First-principles data

Compound  Symmetry  System  Theory  Remark  Result
Au5Ag6Pt19B4(001) slab  Cm, no. 8  -  RPBE  on the PtAu2 side of (001), next to Pt  RPBE energy barrier for dissociative chemisorption of CH4(g) 1.37 eV; CH4 dissociation TS energy (RPBE) 1.37 eV; DFT-RPBE energy of side-by-side CH4 dissociation products 1.14 eV
CaIrSn2  Cmcm  (010) surface  RPBE  on (010), C next to Ca, H to Ca and Sn  RPBE energy barrier for dissociative chemisorption of CH4(g) 1.78 eV; CH4 dissociation TS energy (RPBE) 1.78 eV; DFT-RPBE energy of side-by-side CH4 dissociation products 1.58 eV
NiScY2(010) slab  Pnma, no. 62  -  RPBE  on (010), next to Y  RPBE energy barrier for dissociative chemisorption of CH4(g) 0.77 eV; CH4 dissociation TS energy (RPBE) 0.77 eV
Ti4ZrScZn12O7N11(010) slab  Pc, no. 7  -  RPBE  on (010), C next to Zr, H to O and Zr  RPBE energy barrier for dissociative chemisorption of CH4(g) 0.58 eV; RPBE energy barrier for CH4 dissociation from the molecularly adsorbed state 0.77 eV; CH4 dissociation TS energy (RPBE) 0.58 eV